First-principles data

CoNiSi4 (C2/m, no. 12) (under uniaxial strain of +3% in the [001] direction) was studied in GFN1-xTB (tight binding), where its energy relative to the unstrained cell equals 2.164 meV/atom and its uniaxial stress, positive in tension equals 1.534 GPa. W3Nb3PtAg (Pmmm) (on the lattice of W3Mo3PtAg) was studied in DFT-PBEsol, where its bulk modulus equals 304 GPa. Within MACE-MPA-0 (machine-learned potential), CaZrSb2 (R-3m) is found to have an elastic constant C44 of 43.25 GPa, a Poisson's ratio (Hill average) of 0.242, a longitudinal speed of sound in a polycrystal of 4.108 km/s, a transverse speed of sound in a polycrystal of 2.395 km/s and an elastic Debye temperature of 259.6 K. Within DFT-PBE, Mo4Ag (Fmmm, no. 69) (under uniaxial strain of +1.5% in the [010] direction) is found to have a density of states within about 0.2 eV of the Fermi level of 0.665 states/eV per atom, an energy relative to the unstrained cell of 2.323 meV/atom and a uniaxial stress, positive in tension of 3.254 GPa.